Calculated properties

With DFT-r2SCAN, we obtain for Sr2In7 [P-3m1] an elastic constant (C11) of 58.9 GPa, an elastic constant (C12) of 34.7 GPa, an elastic constant (C13) of 28.4 GPa, an elastic constant (C33) of 71.0 GPa, an elastic constant (C44) of 14.9 GPa and an elastic constant (C14) of -4.9 GPa.

With r2SCAN+U, we obtain for FeP2TeO8 [P-1, triclinic] an elastic constant (C11) of 54.7 GPa, an elastic constant (C12) of -3.0 GPa, an elastic constant (C13) of 14.3 GPa, an elastic constant (C22) of 27.5 GPa, an elastic constant (C23) of 9.3 GPa and an elastic constant (C33) of 85.5 GPa.

Calculations on C6H6NNaO3S [P2_1/c, monoclinic] with r2SCAN+rVV10 yield an elastic constant (C44) of 10.3 GPa, an elastic constant (C55) of 5.5 GPa, an elastic constant (C66) of 5.9 GPa, an elastic constant (C15) of -7.1 GPa, an elastic constant (C25) of -1.6 GPa and an elastic constant (C35) of -3.2 GPa.

Calculations on Ba2Cu2HfS5 [C2/m, monoclinic] with DFT-r2SCAN yield an elastic constant (C11) of 91.2 GPa, an elastic constant (C12) of 40.9 GPa, an elastic constant (C13) of 46.9 GPa, an elastic constant (C22) of 131 GPa, an elastic constant (C23) of 25.2 GPa and an elastic constant (C33) of 93.8 GPa.

Calculations on Ba2Al2Ge3 [C2/m, monoclinic] with DFT-r2SCAN yield an elastic constant (C44) of 30.6 GPa, an elastic constant (C55) of 33.0 GPa, an elastic constant (C66) of 21.2 GPa, an elastic constant (C15) of -7.4 GPa, an elastic constant (C25) of 4.5 GPa and an elastic constant (C35) of -5.0 GPa.

With DFT-r2SCAN, we obtain for CaAl2Ge2 [P-3m1, trigonal] an elastic constant (C11) of 149 GPa, an elastic constant (C12) of 36.4 GPa, an elastic constant (C13) of 26.1 GPa, an elastic constant (C33) of 111 GPa, an elastic constant (C44) of 41.5 GPa and an elastic constant (C14) of 7.4 GPa.

Calculations on C9H7NaO7 [P-1] with r2SCAN+rVV10 yield an elastic constant (C24) of 2.2 GPa, an elastic constant (C25) of -8.1 GPa, an elastic constant (C26) of -4.5 GPa, an elastic constant (C34) of 6.4 GPa, an elastic constant (C35) of -21.7 GPa and an elastic constant (C36) of -6.6 GPa.

Calculations on Hf2Al6Si [C2/m] with DFT-r2SCAN yield an elastic constant (C46) of 2.7 GPa.

With DFT-r2SCAN, we obtain for ScCoIrIn [F-43m] an elastic constant (C11) of 201 GPa, an elastic constant (C12) of 117 GPa and an elastic constant (C44) of 91.8 GPa.

Calculations on ordered Zr0.25Ti0.75Co [P4/mmm, tetragonal] with DFT-r2SCAN yield an elastic constant (C11) of 251 GPa, an elastic constant (C12) of 92.1 GPa, an elastic constant (C13) of 103 GPa, an elastic constant (C33) of 251 GPa, an elastic constant (C44) of 78.3 GPa and an elastic constant (C66) of 81.1 GPa.

Calculations on Ba2Sr8Mg [C2/m, monoclinic] with DFT-r2SCAN yield an elastic constant (C11) of 27.0 GPa, an elastic constant (C12) of 6.1 GPa, an elastic constant (C13) of 3.1 GPa, an elastic constant (C22) of 24.4 GPa, an elastic constant (C23) of 5.9 GPa and an elastic constant (C33) of 25.8 GPa.

With r2SCAN+U, we obtain for Cu6MoO8 [Pm-3, cubic] an elastic constant (C11) of 330 GPa, an elastic constant (C12) of 85.8 GPa and an elastic constant (C44) of 17.3 GPa.

With r2SCAN+rVV10, we obtain for C7H8ClNO6 [P-1, triclinic] an elastic constant (C45) of 2.1 GPa, an elastic constant (C46) of -1.8 GPa and an elastic constant (C56) of -3.4 GPa.

In experiments on Ag (Fm-3m), the C11 is 124 GPa (A1, single crystal, 298 K, adiabatic), the C12 is 90.7 GPa (fcc, single crystal, 298 K) and the C44 is 45.3 GPa (single crystal, 298 K). Calculations on Ag [Fm-3m] with DFT-r2SCAN yield an elastic constant (C11) of 124 GPa, an elastic constant (C12) of 92.7 GPa and an elastic constant (C44) of 44.7 GPa.

With r2SCAN+rVV10, we obtain for Tl4SiS4 [Cc, monoclinic] an elastic constant (C46) of 2.5 GPa.

Calculations on Na3P3O6N3H3·H2O [C2, monoclinic] with DFT-r2SCAN yield an elastic constant (C46) of -1.3 GPa.

With DFT-r2SCAN, we obtain for ErIr3B2 [P6/mmm, hexagonal] an elastic constant (C11) of 482 GPa, an elastic constant (C12) of 134 GPa, an elastic constant (C13) of 208 GPa, an elastic constant (C33) of 358 GPa and an elastic constant (C44) of 138 GPa.

With DFT-r2SCAN, we obtain for Ca5P4 [Cmce, orthorhombic] an elastic constant (C44) of 27.1 GPa, an elastic constant (C55) of 42.4 GPa and an elastic constant (C66) of 22.7 GPa.

Calculations on In11Sb3O24 [P1, triclinic] with DFT-r2SCAN yield an elastic constant (C11) of 302 GPa, an elastic constant (C12) of 109 GPa, an elastic constant (C13) of 120 GPa, an elastic constant (C22) of 297 GPa, an elastic constant (C23) of 111 GPa and an elastic constant (C33) of 292 GPa.

With DFT-r2SCAN, we obtain for V3CAs [Cmcm, orthorhombic] an elastic constant (C11) of 302 GPa, an elastic constant (C12) of 151 GPa, an elastic constant (C13) of 147 GPa, an elastic constant (C22) of 226 GPa, an elastic constant (C23) of 165 GPa and an elastic constant (C33) of 418 GPa.

With DFT-r2SCAN, we obtain for ordered Ta1.5Nb1.5Sb [Pmm2, orthorhombic] an elastic constant (C44) of 72.9 GPa, an elastic constant (C55) of 70.9 GPa and an elastic constant (C66) of 71.8 GPa.

Calculations on Ba2Ru2Ge2C [C2/m, monoclinic] with DFT-r2SCAN yield an elastic constant (C44) of 32.1 GPa, an elastic constant (C55) of 29.7 GPa, an elastic constant (C66) of 34.3 GPa, an elastic constant (C15) of -1.4 GPa, an elastic constant (C25) of 10.4 GPa and an elastic constant (C35) of -8.8 GPa.

Calculations on CoScO3 perovskite with r2SCAN+U yield an elastic constant (C11) of 468 GPa, an elastic constant (C12) of 161 GPa, an elastic constant (C13) of 194 GPa, an elastic constant (C22) of 364 GPa, an elastic constant (C23) of 127 GPa and an elastic constant (C33) of 373 GPa.

Calculations on Ca3ZnO4 [Cmmm, orthorhombic] with DFT-r2SCAN yield an elastic constant (C44) of 79.5 GPa, an elastic constant (C55) of 37.4 GPa and an elastic constant (C66) of 79.2 GPa.

Calculations on gold(I) fluoride [P2_1/m, monoclinic] with r2SCAN+rVV10 yield an elastic constant (C44) of 73.5 GPa, an elastic constant (C55) of 15.9 GPa, an elastic constant (C66) of 18.5 GPa, an elastic constant (C15) of -1.4 GPa, an elastic constant (C25) of -17.5 GPa and an elastic constant (C35) of -12.6 GPa.

With DFT-r2SCAN, we obtain for NbFeGa [Imma, orthorhombic] an elastic constant (C11) of 340 GPa, an elastic constant (C12) of 83.9 GPa, an elastic constant (C13) of 78.9 GPa, an elastic constant (C22) of 302 GPa, an elastic constant (C23) of 110 GPa and an elastic constant (C33) of 278 GPa.

Calculations on ZrTi2Te [Cmcm, orthorhombic] with DFT-r2SCAN yield an elastic constant (C44) of 25.6 GPa, an elastic constant (C55) of 106 GPa and an elastic constant (C66) of 32.1 GPa.

Calculations on TiTa8W2 [C2/m] with DFT-r2SCAN yield an elastic constant (C46) of -2.0 GPa.

With r2SCAN+U, we obtain for MgTaV2O6 [P1] an elastic constant (C45) of -2.4 GPa, an elastic constant (C46) of -5.3 GPa and an elastic constant (C56) of 0.6 GPa.

Calculations on zinc hypophosphite [Pmma, orthorhombic] with r2SCAN+rVV10 yield an elastic constant (C44) of 3.4 GPa, an elastic constant (C55) of 26.7 GPa and an elastic constant (C66) of 9.8 GPa.

With DFT-r2SCAN, we obtain for Rb2Pb4O7 [P-1, triclinic] an elastic constant (C45) of -0.2 GPa, an elastic constant (C46) of -0.1 GPa and an elastic constant (C56) of -3.2 GPa.

Calculations on ordered Hf0.5Ti0.5Pd2Al [P-6m2, hexagonal] with DFT-r2SCAN yield an elastic constant (C11) of 250 GPa, an elastic constant (C12) of 129 GPa, an elastic constant (C13) of 113 GPa, an elastic constant (C33) of 265 GPa and an elastic constant (C44) of 32.6 GPa.